DFT results

| Compound | Symmetry | Method | Result |
|---|---|---|---|
| C54 TiGe2 | Fddd | r2SCAN meta-GGA | nearest neighbours (Ti–Ge) 2.62 Å |
| CoNi2Sn4 | R-3m | r2SCAN meta-GGA | nearest neighbours (Co–Ni) 2.44 Å; nearest neighbours (Ni–Sn) 2.58 Å; nearest neighbours (Co–Sn) 2.68 Å |
| Zr6RuGa2 | P-62m | r2SCAN meta-GGA | nearest neighbours (Zr–Ru) 2.65 Å; nearest neighbours (Zr–Ga) 2.94 Å |
| Y2Fe3Sn5 | C2/m | r2SCAN meta-GGA | nearest neighbours (Fe–Fe) 2.49 Å; nearest neighbours (Fe–Sn) 2.52 Å; nearest neighbours (Y–Sn) 3.19 Å |
| Cs2CeZnO4 | I-4 | r2SCAN meta-GGA | nearest neighbours (Zn–O) 1.97 Å; nearest neighbours (Ce–O) 2.11 Å; nearest neighbours (Cs–O) 3.06 Å |
| AgMgGe2O6 | C2/c | r2SCAN meta-GGA | nearest neighbours (Ge–O) 1.70 Å; nearest neighbours (Mg–O) 1.96 Å; nearest neighbours (Ag–O) 2.13 Å |
| Ba2IrAuC | P4/mmm | r2SCAN meta-GGA | nearest neighbours (Ir–C) 1.93 Å; nearest neighbours (Ba–C) 2.92 Å; nearest neighbours (Ba–Au) 3.50 Å |
| PtIrTe6 | R-3 | r2SCAN+rVV10 | nearest neighbours (Ir–Te) 2.65 Å; nearest neighbours (Pt–Te) 2.70 Å |
| Cs2Mg2InCl7 | I4/mmm | r2SCAN+rVV10 | nearest neighbours (Mg–Cl) 2.48 Å; nearest neighbours (Cs–Cl) 3.47 Å; nearest neighbours (In–Cl) 3.47 Å |
| TiVGaN | P-3m1 | r2SCAN meta-GGA | nearest neighbours (V–N) 2.00 Å; nearest neighbours (Ti–N) 2.07 Å; nearest neighbours (V–Ga) 2.69 Å |
| Ti2VSb | Ama2 | r2SCAN meta-GGA | nearest neighbours (Ti–Ti) 2.55 Å; nearest neighbours (Ti–V) 2.55 Å; nearest neighbours (V–Sb) 2.86 Å |
| Ca(O2)Br | C2/m | r2SCAN meta-GGA | nearest neighbours (O–O) 1.34 Å; nearest neighbours (Ca–O) 2.38 Å; nearest neighbours (Ca–Br) 2.99 Å |